SnPd$_{2}$Zr (space group P6$_{3}$/mmc, #194)
functional: PET-OMAD-S (machine-learned potential)
ΔE$_{f}$: -0.77 eV per atom